{"formula": "ordered HgTe0.8Se0.2", "sg": "R3m, #160", "xc": "r2SCAN + SOC", "remark": "The undoped crystal's own electrons and holes change the coefficient by 10 μV/K or more up to 10¹⁹ per cm³ at 300 K, up to 10²⁰ at 600 K and up to 10²⁰ at 900 K, and the second set's often at heavier doping and lower temperature too. Those values, of which some even have their sign reversed, hang on the overlap, and on giving electrons and holes the same relaxation time. r2SCAN can close a real gap. HSE06 gives these bands no gap", "thermopower of the undoped material at 300 K assuming DOS-proportional scattering [μV/K]": 5}
{"formula": "ZrCuCsSe3", "sg": "Cmcm, #63", "xc": "r2SCAN + SOC", "remark": "The undoped crystal's own electrons and holes change the coefficient by 10 μV/K or more up to 10¹⁹ per cm³ at 600 K and up to 10¹⁹ at 900 K, and the second set's often at heavier doping and lower temperature too. Those values hang on the gap, and on giving electrons and holes the same relaxation time. r2SCAN usually makes a gap too narrow. HSE06 gives these bands a gap of 0.95 eV", "intrinsic thermopower at 900 K [μV/K]": 9}
{"formula": "Mg4Ir2Au", "sg": "I4/mmm", "case": "197Au Mössbauer spectrum", "xc": "DFT-r2SCAN", "Au quadrupole splitting [mm/s]": 4.32, "EFG V_zz (Au) [×10²¹ V/m²]": 40.7, "asymmetry parameter of the electric field gradient at Au": 0.00}
{"formula": "Al6Au3Y2", "sg": "P-62m, #189", "xc": "DFT-r2SCAN", "EFG V_zz (Au) [×10²¹ V/m²]": 6.57, "asymmetry parameter of the electric field gradient at Au": 0.76, "Au quadrupolar coupling constant C_Q (absolute value) [MHz]": 86.9, "highest Au NQR frequency [MHz]": 47.4}
{"formula": "Li2CoFeO4", "sg": "Imma", "xc": "r2SCAN+U", "first-neighbor distance r(Co–O) [Å]": 1.95, "first-neighbor distance r(Fe–O) [Å]": 2.02, "first-neighbor distance r(Li–O) [Å]": 2.07}
{"formula": "PdAgF6", "sg": "P-1, #2", "xc": "DFT-HSE06", "size of the largest magnetic moment inside any silver atomic sphere [μB]": 0.64}
{"formula": "AuPt3Ca4", "sg": "Pmm2, #25", "xc": "DFT-r2SCAN", "EFG V_zz (Au) [×10²¹ V/m²]": 19.9, "asymmetry parameter of the electric field gradient at Au": 0.38, "Au quadrupolar coupling constant C_Q (absolute value) [MHz]": 263, "highest Au NQR frequency [MHz]": 135}
{"formula": "AsS2", "sg": "P21", "xc": "HSE06 + SOC", "intrinsic thermopower at 900 K [μV/K]": -376}
{"formula": "Mn6NbGe6", "sg": "P6/mmm, #191", "xc": "r2SCAN + SOC", "magnetocrystalline anisotropy energy per unit volume [MJ/m³]": -0.27, "E_MAE [meV per magnetic atom]": -0.051}
{"formula": "IrLaSr", "sg": "P21/m, #11", "xc": "DFT-r2SCAN", "EFG V_zz (Ir) [×10²¹ V/m²]": -4.24, "asymmetry parameter of the electric field gradient at Ir": 0.29, "Ir quadrupolar coupling constant C_Q (absolute value) [MHz]": 83.7, "highest Ir NQR frequency [MHz]": 42.4}
{"formula": "cubic InSb(110) on cubic TlBr(110)", "xc": "r2SCAN+rVV10 with HSE06 band edges", "remark": "this method missed its lab check", "conduction band offset (film relative to the substrate) [eV]": -0.01}
{"formula": "Pd3Sr2P3", "sg": "Immm, #71", "xc": "r2SCAN + SOC", "remark": "The undoped crystal's own electrons and holes change the coefficient by 10 μV/K or more up to 10²¹ per cm³ at 300 K, up to 10²¹ at 600 K and up to 10²¹ at 900 K, and the second set's often at heavier doping and lower temperature too. Those values, of which some even have their sign reversed, hang on the overlap, and on giving electrons and holes the same relaxation time. r2SCAN can close a real gap", "σ_c/τ (undoped, 300 K) [×10¹⁸ per Ω m s]": 62}
{"formula": "MgCuAs", "sg": "P4/nmm", "xc": "GW (G0W0 from HSE06)", "theoretical band gap [eV]": 0.43}
{"formula": "LiGaO2(100)/Zn(0001) interface", "xc": "r2SCAN+rVV10 with HSE06 band edges", "Schottky barrier height for electrons [eV]": 1.81}
{"formula": "tetragonal Ni3P(110)/monoclinic BiSe2(100) stack", "xc": "r2SCAN+rVV10", "interfacial dipole energy [eV]": -0.72}
{"formula": "BaSi2O5", "sg": "C2/c", "case": "at 300 K", "xc": "DFT-r2SCAN", "lattice thermal conductivity [W m⁻¹ K⁻¹]": 1.4, "phonon thermal conductivity of the isotopically pure crystal [W m⁻¹ K⁻¹]": 1.4, "lattice thermal conductivity at a crystallite size of 100 nm [W m⁻¹ K⁻¹]": 1.3, "thermal diffusivity due to phonons [mm²/s]": 0.79, "heat-capacity-weighted anharmonic phonon linewidth as a percentage of frequency": 3.6}
{"formula": "C10H14MnN8O2", "sg": "P-1, #2", "xc": "r2SCAN + SOC", "magnetocrystalline anisotropy energy per unit volume [MJ/m³]": 0.011, "E_MAE [meV per magnetic atom]": 0.024}
{"formula": "PtPd2Ni2Fe2", "sg": "C2/m, #12", "xc": "r2SCAN + SOC", "magnetocrystalline anisotropy energy per unit volume [MJ/m³]": 0.37, "E_MAE [meV per magnetic atom]": 0.054, "μ₀H_a [T]": 0.82, "magnetic hardness parameter κ": 0.60, "upper bound on (BH)_max [kJ/m³]": 259}
{"formula": "PtRhSr6Ba2", "sg": "Fm-3m, #225", "xc": "DFT-r2SCAN", "EFG V_zz (Pt) [×10²¹ V/m²]": 0.00}
{"formula": "Zn2PtLa", "sg": "Cmcm, #63", "xc": "DFT-r2SCAN", "EFG V_zz (Zn) [×10²¹ V/m²]": -1.71}
{"formula": "beta-Zn2P2O7", "sg": "C2/m, #12", "case": "oxygen-site carbon, site 2c at 0 0 0.5", "xc": "r2SCAN with HSE06 band edges", "(+2/+1) defect level above the top of the valence band [eV]": 1.24}
{"formula": "Cu2V2O7", "sg": "Fdd2", "case": "at 300 K", "xc": "DFT-r2SCAN", "intragrain lattice thermal conductivity along a for a grain size of 100 nm [W m⁻¹ K⁻¹]": 1.4, "lattice thermal conductivity along the b axis within a single 100 nm grain [W m⁻¹ K⁻¹]": 1.2, "grain-interior phonon thermal conductivity parallel to c at 100 nm grain size [W m⁻¹ K⁻¹]": 2.0}
{"formula": "ZrInCoSe3", "sg": "Cmcm, #63", "xc": "DFT-r2SCAN", "AFM ordering temperature (T_N) [K]": 48, "mean-field estimate of the ordering temperature [K]": 128, "Curie-Weiss temperature θ_CW [K]": -86, "spin-wave bandwidth [meV]": 43}
{"formula": "FeRu", "sg": "P4/mmm", "xc": "r2SCAN + SOC", "magnetocrystalline anisotropy energy per unit volume [MJ/m³]": -2.02, "E_MAE [meV per magnetic atom]": -0.33}
{"formula": "ordered Hg0.5Cd0.5Se", "sg": "R3m, #160", "xc": "r2SCAN+rVV10", "EFG V_zz (Hg) [×10²¹ V/m²]": -0.48, "asymmetry parameter of the electric field gradient at Hg": 0.00, "Hg quadrupolar coupling constant C_Q (absolute value) [MHz]": 4.46, "highest Hg NQR frequency [MHz]": 2.23}
{"formula": "amorphous Si3N4", "case": "silicon-site nickel", "xc": "DFT-HSE06", "remark": "this method missed its lab check in oxides; a learned potential made the glass; only 2 of 6 sites gave a value", "1σ site-to-site variation in the vertical trap level above E_V, charge state change 0 to -1 [eV]": 2.04}
{"formula": "Al2CuAgO4(0001)", "sg": "P-6m2, #187", "case": "terminated by a half-occupied layer of Ag over O, from the bulk band edges", "xc": "DFT-HSE06", "surface ionization energy [eV]": 3.51}
{"formula": "Ca3La3B5O15", "sg": "P63mc, #186", "case": "neutral lanthanum vacancy, La-rich", "xc": "DFT-r2SCAN", "remark": "ends as Ca on La's site beside a vacancy of Ca", "formation energy E_f [eV]": 13.79}
{"formula": "Sr3Fe2O5Br2", "sg": "I4/mmm", "xc": "r2SCAN + SOC", "m_L(Fe) with spins along the c direction [μB]": 0.018, "Fe orbital magnetic moment (spin quantization axis along [110]) [μB]": 0.018}
{"formula": "Zn4PtSr2Ge3", "sg": "P-4m2, #115", "xc": "DFT-r2SCAN", "EFG V_zz (Sr) [×10²¹ V/m²]": 0.98, "EFG V_zz (Pt) [×10²¹ V/m²]": 13.9, "asymmetry parameter of the electric field gradient at Pt": 0.00}
{"formula": "Sb2Se2S", "sg": "R-3m, #166", "xc": "r2SCAN + SOC", "remark": "The undoped crystal's own electrons and holes change the coefficient by 10 μV/K or more up to 10¹⁸ per cm³ at 300 K, up to 10¹⁹ at 600 K and up to 10²⁰ at 900 K, and the second set's often at heavier doping and lower temperature too. Those values hang on the gap, and on giving electrons and holes the same relaxation time. r2SCAN usually makes a gap too narrow. HSE06 gives these bands a gap of 0.18 eV", "intrinsic thermopower at 600 K [μV/K]": 3}
{"formula": "Pd7MnAs2", "sg": "I4/mmm, #139", "xc": "r2SCAN + SOC", "m_L(Mn) with spins along the c direction [μB]": 0.014, "Mn orbital moment for magnetization along the a axis [μB]": 0.014}